| Compound | Symmetry | System | Method | Result |
|---|---|---|---|---|
| Au2FeIn | Pmmm, No. 47 | - | DFT (r2SCAN) | V/N 17.2 Å³/atom |
| Cr2CuPd | P4/mmm, No. 123 | - | EV93 | density of electronic states g(E) within roughly 0.4 eV on either side of the Fermi level 0.987 states/eV per atom; largest single-site spin moment (m_max) 2.456 μB |
| Li5PO | P4/mmm | - | WC | hole eff. mass (directional harmonic avg.) 0.381 m_0 |
| BaIrPb | P4/nmm, No. 129 | pressurized to 6 GPa | DFT-PBEsol | density of electronic states g(E) within roughly 0.2 eV on either side of the Fermi level 0.680 states/eV per atom |
| Cl6CsNaRbY | F-43m, No. 216 | -2.4% biaxial strain parallel to (001) | DFT-PBEsol | ΔE vs. the undeformed cell 6.539 meV per atom; mean in-plane stress (negative in compression) -1.443 GPa |
| CuFeBr2I2 | C2 | - | DFT-PBEsol | formation enthalpy -0.45 eV per atom |
| Pt3Se4Te2 | Cm | at 6 GPa | rev-vdW-DF2 | V/N 20.3 Å³/atom |
| CGeSi2 | Pmc2_1, No. 26 | - | PBEsol+SOC | calculated band gap 0.00 eV |